Computed values

| formula | symmetry | system | method | remark | result |
|---|---|---|---|---|---|
| Al7BN8 | No. 8 | As in an interstitial position, chemically ordered alloy | hybrid DFT (HSE06) | a lower state may be missing; a charge may not be stable; a further charge may be stable; the carriers may be the host's own; this method missed its lab check | lowest stable charge -3 e |
| the seventh transition state in the aqueous cleavage of the Si-N bond of Si(NH2)2F-NHSiH3 (a cluster model of silicon nitride) by water (helped by HF) | - | 3 further explicit waters, etchant at 1 mol/L, associative path; at this point: Si-N breaks | B3LYP-D4/C-PCM | - | Si-N distance (bond to the leaving group) 2.812 Å; magnitude of the imaginary frequency 65 cm-1 |
| electron-attachment-induced fragmentation of an isolated (CuH)2 cluster into CuH⁻ and CuH | - | - | CCSD(T)//ωB97X-D3(BJ) | not checked against measurements | thermochemical threshold energy at 0 K 0.98 eV |
| amorphous In-Ga-Zn oxide (In:Ga:Zn = 3:1:1) | - | In atom (bonded to 5 O at 2.06 to 2.21 Å), defect-free, quenched sample 4 | HSE06 on r²SCAN geometries | such values missed their lab check, which had only other elements; a learned potential made the glass | quadrupole coupling C_Q of ¹¹⁵In 224 MHz |